Calculated properties

PBEsol gives TiO2 (anatase, 8 f.u. cell, 2 Ce in place of Ti) (single quasirandom supercell with P-1 symmetry at zero stress, a ≤ b along the ideal anatase axes) (remark: the same calculation in r2SCAN+rVV10 missed its lab check; the anatase cell is partly reconstructed) a soft-mode frequency ω_s in the a direction of 238 cm⁻¹, a soft phonon frequency for polarization along b of 95 cm⁻¹, a soft-mode frequency along the c axis of 137 cm⁻¹, a fraction of the a-axis ionic permittivity due to the soft mode of 0.28, a ratio of the soft-mode dielectric strength to the ionic permittivity along b of 0.49 and a fractional soft-mode contribution to ε_ion along c of 0.40.